Simulation summary

Task: estimate the r²SCAN result for an H atom (neighbours In at 1.81 Å (which has 4 O), In at 1.94 Å (5 O); nearest O at 2.61 and 2.69 Å) at an O vacancy holding one H (charge +1; as H on metal; the missing O was bonded to 3 In; nearest metals In at 1.9 Å, In at 2.1 Å, In at 2.3 Å, In at 3.1 Å and Ga at 3.3 Å) in amorphous In-Ga-Zn oxide (In:Ga:Zn = 2:1:1) (remark: such values missed their lab check, which had only other elements; a learned potential made the glass).
Answer: quadrupole coupling C_Q of ²H 0.059 MHz and field-gradient asymmetry η 0.29

Q: What does LAK on r2SCAN geometries give for an H atom (of a hydroxyl; nearest O at 0.974 and 2.01 Å; its O has Zn at 1.97 Å (which has 4 O), In at 2.14 Å (5 O), In at 2.55 Å (6 O)) at interstitial H (charge +1; as a hydroxyl; nearest metals Zn at 2.3 Å, Ga at 2.6 Å, In at 2.6 Å, In at 2.7 Å and Ga at 2.9 Å) in amorphous InGaZnO_x (In/Ga/Zn molar ratio 2/3/1) (remark: such values missed their lab check, which had only other elements; a learned potential made the glass)?
A: The quadrupole coupling C_Q of ²H is 0.266 MHz and the field-gradient asymmetry η is 0.04.

Q: What does r²SCAN give for an H atom (neighbours Ga at 1.74 Å (which has 3 O), Ga at 1.76 Å (3 O); nearest O at 2.65 and 2.70 Å) at an O vacancy holding one H (charge +1; as H on metal; the missing O was bonded to 1 In and 2 Ga; nearest metals Ga at 1.9 Å, Ga at 1.9 Å, In at 2.4 Å, In at 3.4 Å and Ga at 3.5 Å) in amorphous In-Ga oxide (In:Ga = 1:1) (remark: such values missed their lab check, which had only other elements; a learned potential made the glass; the sign means little, as η is near 1)?
A: The quadrupole coupling C_Q of ²H is 0.045 MHz and the field-gradient asymmetry η is 0.89.

Q: What does LAK on r2SCAN geometries give for an H atom (of a hydroxyl; nearest O at 0.992 and 1.74 Å; its O has In at 2.14 Å (which has 5 O), In at 2.24 Å (6 O)) at two interstitial H from a split H2 (charge 0; as one H on metal and a hydroxyl; the metals nearest to either H are Zn at 1.6 Å, Zn at 1.7 Å, In at 2.6 Å, Zn at 2.6 Å and In at 2.6 Å) in amorphous In-Zn oxide (In:Zn = 2:1) (remark: such values missed their lab check, which had only other elements; a learned potential made the glass)?
A: The quadrupole coupling C_Q of ²H is 0.211 MHz and the field-gradient asymmetry η is 0.05.

Q: What does r²SCAN give for an H atom (neighbours Zn at 1.60 Å (which has 2 O), In at 1.92 Å (4 O); nearest O at 2.43 and 2.47 Å) at an O vacancy holding two H (charge 0; as two H on metals; the missing O was bonded to 2 In and 2 Zn; nearest metals Zn at 1.9 Å, In at 2.2 Å, In at 2.5 Å, Zn at 2.7 Å and Zn at 3.6 Å) in amorphous In-Zn-O with In:Zn = 1:5 (remark: such values missed their lab check, which had only other elements; a learned potential made the glass)?
A: The quadrupole coupling C_Q of ²H is 0.061 MHz and the field-gradient asymmetry η is 0.45.

Q: What does HSE06 on r2SCAN geometries give for an H atom (neighbours In at 1.77 Å (which has 4 O), Zn at 1.96 Å (4 O); nearest O at 2.38 and 2.48 Å) at interstitial H (charge -1; as H on metal; nearest metals In at 1.8 Å, Zn at 2.0 Å, In at 2.6 Å, Ga at 3.0 Å and Ga at 3.2 Å) in amorphous InGaZnO_x (In/Ga/Zn molar ratio 4/1/1) (remark: such values missed their lab check, which had only other elements; a learned potential made the glass; usually not the lowest form at this charge)?
A: The quadrupole coupling C_Q of ²H is 0.057 MHz and the field-gradient asymmetry η is 0.18.

Task: estimate the r²SCAN result for an H atom (neighbours In at 1.82 Å (which has 4 O), Zn at 1.83 Å (4 O); nearest O at 2.49 and 2.54 Å; H at 2.17 Å) at an O vacancy holding two H (charge 0; as two H on metals; the missing O was bonded to 3 In and 1 Zn; nearest metals In at 2.0 Å, Zn at 2.3 Å, In at 2.5 Å, In at 2.5 Å and Zn at 2.6 Å) in amorphous InGaZnO_x (In/Ga/Zn molar ratio 2/1/3) (remark: such values missed their lab check, which had only other elements; a learned potential made the glass).
Answer: quadrupole coupling C_Q of ²H 0.042 MHz and field-gradient asymmetry η 0.58

Q: What does r²SCAN give for an H atom (neighbours Zn at 1.62 Å (which has 4 O), Zn at 1.70 Å (2 O); nearest O at 2.63 and 2.67 Å) at an O vacancy with one H 2.1 Å away (charge -1; as H on metal; the missing O was bonded to 1 Ga and 2 Zn; the metals nearest to the vacant site are Zn at 1.4 Å, Ga at 1.6 Å, Zn at 2.8 Å, Zn at 3.4 Å and Zn at 3.6 Å) in a-InGaZnO4 (remark: such values missed their lab check, which had only other elements; a learned potential made the glass; metals trap two of the electrons, and in HSE06 such forms are almost never as stable as charge +1)?
A: The quadrupole coupling C_Q of ²H is 0.079 MHz and the field-gradient asymmetry η is 0.20.